First-principles data

- Ir-In-Al compound Ir$_5$InAl$_4$ (P4/mmm), Tl-for-In substitution (Tl$_{In}$), 1-in-4 replacement: PBEsol substitution energy 1.3 eV
- Ca-Pd-Pt-Al compound Ca$_2$Pd$_3$Pt$_3$Al$_4$ (Cmmm): HSE06 (remark: doubtful) density of states within about 0.4 eV of the Fermi level 0.204 states/eV per atom
- Ti-Ru-Al compound Ti$_3$Ru$_4$Al (I4/mmm), (100) surface plane, film thickness 8.6 Å: PBEsol density of states within about 0.2 eV of the Fermi level 0.682 states/eV per atom
- Sc-Pd-Zn-In compound Sc$_2$Pd$_4$ZnIn (R-3m): GAM computed band gap 0.0 eV
- americium monophosphide(110) surface (Fm-3m), film thickness 11.9 Å: HISS (remark: doubtful) work function 3.3 eV
- ZrTiV$_2$Mo$_4$N$_8$ (C2/m): r²SCAN+SOC density of states within about 0.4 eV of the Fermi level 0.432 states/eV per atom
- La4Sb3O4 (C2), neutral La vacancy (site 3 of 3), 33-atom cell: MS-PBEl density of states within about 0.4 eV of the Fermi level 0.243 states/eV per atom
- V-Ru compound V$_5$Ru$_2$ (C2/m), (001) surface plane, film thickness 13.1 Å: HISS work function 3.7 eV
- Ni8P (I4/mmm), Co substituting for Ni (next to 11 Ni and 1 P), 1 in 24: PET-OMat-S (machine-learned potential) substitution energy 0.1 eV
- gadolinium orthoniobate (P2/c): PBEsol lattice constant a 5.136 Å, lattice constant b 5.456 Å, lattice constant c 5.329 Å, density 7.029 g/cm³, mean distance to the nearest neighbour 1.973 Å, β of the conventional cell 96.36 °
- vanadium(II) oxide(11-20) surface (R-3m), film thickness 6.6 Å: r2SCAN surface energy 1.3 J/m2
- Ti3Fe2Ga (P4/mmm): HSE06 computed band gap 0.0 eV
- In$_7$N$_6$As (P1): r²SCAN+D4 density of states within about 0.4 eV of the Fermi level 0.053 states/eV per atom
- KSrRhH6 (F-43m), neutral H interstitial, 36-atom cell: LDA (remark: doubtful) net spin moment of the cell 0.232 μB, largest spin moment on one atom 0.073 μB
- TeOSe (P2$_1$/m), Sb-for-Se substitution (Sb$_{Se}$), 1-in-8 replacement: rVV10 computed widest gap near the Fermi level 0.466 eV, computed gap between filled and empty levels 0.094 eV
- PtTa$_2$S$_4$Se$_2$, P-for-Se substitution (P$_{Se}$) in a sheet, 1-in-10 replacement: PBEsol substitution energy 1.0 eV
- chromium manganese cobalt silicide CrMnCoSi (F-43m): r2SCAN (remark: doubtful) lowest optical phonon at the zone centre (negative if imaginary) 183.9 cm⁻¹
- lanthanum iridium germanide LaIrGe (P2$_1$3), (001) surface plane, film thickness 6.5 Å: PBEsol surface energy 1.3 J/m2
- yttrium manganese gallium boride Y$_2$Mn$_2$Ga$_2$B (C2/m): r²SCAN+rVV10 volume 16 Å³/atom
- vanadium telluride V$_2$Te$_3$ (C2/m), 2D sheet, 2-layer slab: HSE06+D3(BJ) computed band gap 0.0 eV
- SrZnSi (P63/mmc): r²SCAN+D3(BJ) volume 23 Å³/atom
- ScRu2P2 (I4/mmm): PET-OMat-S (machine-learned potential) elastic constant C44 66.84 GPa, Poisson's ratio (Hill average) 0.288, longitudinal speed of sound in a polycrystal 6.649 km/s, transverse speed of sound in a polycrystal 3.628 km/s, elastic Debye temperature 489.7 K
- calcium vanadium oxide CaV$_2$O$_5$ (P2$_1$/m), P-for-O substitution (P$_{O}$) (next to 3 V), 1-in-20 replacement: HSE06 lattice constant a 5.148 Å, lattice constant b 3.542 Å, lattice constant c 11.65 Å, mean distance from the doped site to its 3 nearest neighbours 2.313 Å, change in volume per atom 5.124 %
- cesium potassium osmium fluoride CsKOs$_2$F$_{12}$ (R-3m): r²SCANh largest spin moment on one atom 2.336 μB, median energy of the optical transitions 10.76 eV